Simulation summary

r2SCAN with HSE06's opening predicts that amorphous SiO2/largely crystalline HfO2 with an oxide layer of W (remark: a learned potential made the glass) has a computed slab bandgap of 3.535 eV.
r2SCAN with HSE06's opening predicts that the RbO_x-layered amorphous SiO2/largely crystalline HfO2 stack (remark: a learned potential made the glass) has a computed slab bandgap of 3.858 eV.